Simulation summary

compound, space group, case, method, remark, result
c-boron nitride, -, "oxygen incorporated on the nitrogen sublattice (O_N), net spin 1 μB at charge 0 and 0 μB at charge -1", HISS, one charge is never the lowest (negative U), configuration-coordinate difference ΔQ between the q = 0 and q = -1 equilibrium geometries 2.07 amu^½ Å; maximum atomic displacement between charge states 0 and -1 0.55 angstrom
bare RuAl(110), -, "surface Ru atom (bonded to 6 Al and 4 Ru, and to F of the adsorbate; level with the adsorbate-free surface's top heavy atom; one of 3 alike) beside reacted SF4 (split into FS (on Ru), F (on Al) and 2 × F (on Al and Ru)), coverage 1.00 per nm²", RPBE ΔSCF on r2SCAN+rVV10 geometries, "its lab check passed, but had no case like this; its calibration, in a metal, may not carry over; other products may be lower", "EB(Ru 3d5/2) (EF = 0, calibrated to one experimental line) 278.52 eV"
InP, F-43m, "In on P's site at the P core of the perfect 60° dislocation, Burgers vector 1/2⟨110⟩, line along ⟨110⟩, glide plane (111), core structure: glide set, with a 5/7 ring and a single period, one defect per 16.7 Å of line", DFT-r2SCAN, -, "shortest bond length of In at the dislocation core in the +2 charge state 2.46 angstrom; Löwdin charge on In at the dislocation core in charge state +2 0.24 e; distance from the dislocation core center to the most stable site, q = +2 1.0 angstrom; ΔV/V (Voronoi) of its most favorable site in the clean core (q = +2) 1.0 %"
an O vacancy holding two H in amorphous In-Ga-Zn oxide (In:Ga:Zn = 2:1:1), -, "mean over sites, Fermi level at the conduction band minimum, against ½O2 and ½H2", HISS, a learned potential made the glass; not checked against measurements, E^f (q = +2) 3.65 eV; E^f (q = 0) 4.18 eV
gallium mononitride (GaN), -, "silicon interstitial defect (Si_i), charge +4, no free-carrier scattering, averaged over directions", PBEsol (partly with r2SCAN force constants) + T-matrix and Boltzmann transport, the same calculation in r2SCAN missed its lab check on dopants that give free carriers; the defect's scattering is probably a little low, defect concentration nd that lowers κL by 10% at 300 K 2.4e+18 per cm³; defect concentration nd that lowers κL by 50% at 300 K 3.7e+19 per cm³
monoclinic HfO2(-111) hydroxylated to 2.3 bridged and 2.3 terminal OH groups/nm², -, "surface Hf atom (bonded to 6 O, and to N of the adsorbate; 1.7 Å below the adsorbate-free surface's top heavy atom; one of 2 alike) beside intact adsorbed Zr(NMe2)4, coverage 0.76 per nm²", r2SCAN ΔSCF on r2SCAN+rVV10 geometries, "its lab check passed, but had no case like this; its calibration, in a metal, may not carry over; at best metastable, as a reacted form is lower; less sure for a transition metal in a compound", "EB(Hf 4f7/2) (adsorbate-free surface E_vac = 0, calibrated to one experimental line) 21.27 eV"
gaseous SiBr(OSiH3)3, -, -, ωB97X-D3(BJ), -, electric dipole moment 0.09 D
"vacancy-compensated Y-doped Pca2₁ ZrO2, Y on 6.25% of cation sites and vacancies on 1.56% of O sites", -, "stress-free, one quasi-random Zr30Y2O63 cell, uniform polarization reversal through the tetragonal structure", DFT-PBEsol, not checked against measurements, "barrier height for polarization switching 30.2 meV per formula unit; energy of the polarization-reversed state with respect to the starting state, for a fixed dopant arrangement 13.0 meV per formula unit"
gas-phase reaction HfCpCl3 + SiH3NHSiH3 → Hf(N(SiH3)2)CpCl2 + HCl, -, second reactant: a molecular model of an imide bridge; surface modeled: silicon nitride, ωB97X-D3(BJ), -, activation entropy at 298 K and 1 bar relative to the separated reactants on the singlet surface -211.9 J/(mol K); ZPE contribution to ΔH‡ relative to the separated reactants on the singlet surface -5.0 kJ/mol
gas-phase dissociative electron attachment e⁻ + SiMe3(OiPr) → SiMe2(OiPr) + CH3⁻, -, -, PBE0-D3(BJ)//ωB97X-D3(BJ), not checked against measurements, 0 K thermochemical threshold energy 3.90 eV
Pb adatom on free-standing graphene with a hexavacancy (one six-membered ring missing) whose 6 rim atoms are replaced by O, -, where it lands, r2SCAN+rVV10, this method missed its lab check, out-of-plane distance from the center plane of the sheet 0.00 angstrom
wurtzite GaN alloyed with Gd at 33.3% of the cation sites, -, "stress-free, one quasi-random Ga32Gd16N48 cell, uniform polarization reversal through the layered hexagonal structure", DFT-r2SCAN, -, switched charge density along c divided by two (Ps) 107.2 μC/cm²
V_O in a-In-Zn-O (In:Zn = 1:5), -, -, DD-PBE0 + transition-state theory with r2SCAN prefactors, a learned potential made the glass; not checked against measurements, "sample-to-sample standard deviation of the diffusion activation energy, charge +2, 100–400 °C 0.26 eV"
[Mg(NH3)(H2O)5]2+ = [Mg(NH3)(OH)(H2O)4]+ + H+ (aqueous), -, -, ωB97M-V/C-PCM//B3LYP-D4 with no outer waters and a literature proton hydration energy, the same calculation in ωB97M-V/SMD missed its lab check, acid dissociation constant (pKa) at 25 °C 10.8
the aqueous equilibrium [TiCl3(OH)(H2O)2] + Cl⁻ + H⁺ ⇌ [TiCl4(H2O)2] + H2O, -, -, r2SCAN-D4/SMD//B3LYP-D4 with 12 explicit outer waters, "not checked against measurements, and ωB97M-V/SMD's mean absolute error on binding constants is 1.8 log units", base-10 logarithm of the equilibrium constant at 25 °C -7.9
Ge(100)-(2×1) with the dangling bond of every dimer atom saturated by one H, -, "C atom (in C9H24HfN3; bonded to 3 H and N; one of 3 alike) of the adsorbed product of the step Ge-H* + Hf(NEtMe)4 → Ge-Hf(NEtMe)3* + HNEtMe, coverage 0.78 per nm²", PBEsol ΔSCF on r2SCAN+rVV10 geometries, not checked against measurements; the product may have lower forms, XPS chemical shift of C 1s referenced to C bonded to 3 H and one N in TEMAHf vapor -0.64 eV
gas-phase reaction AlMe3(PMe3) → AlMe3 + PMe3, -, -, ωB97M-V//PBE0-D3(BJ), this method missed its lab check, BDE at 298 K 84.0 kJ/mol; Gibbs free energy of reaction at 298 K and 1 bar 37 kJ/mol; Gibbs free energy of reaction at 500 K and 1 bar 4 kJ/mol; Gibbs free energy of reaction at 700 K and 1 bar -27 kJ/mol
P_Si defect 4.5 Å beneath the Mo/Si-terminated tetragonal MoSi2(110) surface, -, -, rev-vdW-DF2, this method missed its lab check on pure metals, "substitution energy of P for Si (P referenced to gas-phase PH3 minus 3/2 H2, Si to solid Si) -0.22 eV"
zirconium boride (ZrB2), P6/mmm, "molybdenum incorporated on the zirconium sublattice (Mo_Zr), rich limits set by the pure elements or spontaneous vacancies, ignoring other compounds", RPBE on r2SCAN geometries, not checked against measurements; may not be converged with the cell's size, "defect formation energy of dissolved Mo, Zr-rich chemical potentials, bulk Mo reference 2.33 eV; defect formation energy of dissolved Mo, B-rich chemical potentials, bulk Mo reference -0.66 eV"
amorphous Ga-Zn oxide (Ga:Zn = 5:1), -, "Ga atom (bonded to 5 O; 3.99 Å from the defect) at an O vacancy holding one H (charge +1; as H on metal; the missing O was bonded to 3 Ga; nearest metals Ga at 1.8 Å, Ga at 2.0 Å, Ga at 2.0 Å, Zn at 3.2 Å and Ga at 3.4 Å)", DFT-r2SCAN, "not checked against measurements; a learned potential made the glass; includes a lasting rearrangement of the glass; without the cell's charged background, about 0.2 eV higher per unit of positive charge; with the core hole its sign may differ", initial-state gallium 1s core-electron binding energy minus its mean value in the film without defects -0.25 eV; change in the atom's initial-state Ga 1s binding energy on introducing the defect -0.10 eV
the reaction SiH3OCH(CH2N(CH3)2)(CH3)* → dmap* + SiH3* on Si-terminated NiSi2(111), -, dmap: 1-dimethylamino-2-propoxide, RPBE//rev-vdW-DF2, not checked against measurements, "reaction energy relative to isolated adsorbed species, without coadsorbate interactions -0.94 eV"
gas-phase reaction TeH(iBu) → Te + isobutane, -, -, transition-state theory on ωB97M-V//PBE0-D3(BJ), not checked against measurements; the products need a change of spin, log10 k∞ (s⁻¹) at 200 °C -4.8; log10 k∞ (s⁻¹) at 300 °C -1.7; log10 k∞ (s⁻¹) at 400 °C 0.6
gaseous CH3SO2CH2, -, -, ωB97M-V//ωB97X-D3(BJ), not checked against measurements, first adiabatic ionization energy (cation relaxes to a rearranged structure) 7.47 eV
diamond cubic Si, Fd-3m, "Te on Si's site, in its lowest form at each charge", DFT-HSE06, -, "change in defect formation energy at -1.5% volumetric strain under hydrostatic deformation, charge state 0 96 meV; change in defect formation energy at +1.5% volumetric strain under hydrostatic deformation, charge state 0 -96 meV; formation energy at -2% (001) biaxial strain relative to the unstrained crystal, q = 0 95 meV; change in defect formation energy at -1% strain under uniaxial stress along [110], charge state 0 22 meV; change in defect formation energy at +1% strain under uniaxial stress along [110], charge state 0 -63 meV"